At the derived from the RPA on the spins' coupling (on r²SCAN+U's orbitals) level, Li8Mn5O10 [P1] shows a lead of the best antiparallel order over parallel spins by the RPA of 27 meV per magnetic atom.
According to r²SCAN+rVV10, Ba5Bi2O2(11-2) [C2/m] has a surface energy of 0.55 J/m2.
At the DFT (r2SCAN) level, TaGaAl2(112) [I4/mmm] shows a surface energy of 1.67 J/m2.
According to r²SCAN+U, NbV2O6 [Amm2] has a shear modulus of 101 GPa and a Young's modulus of 258 GPa.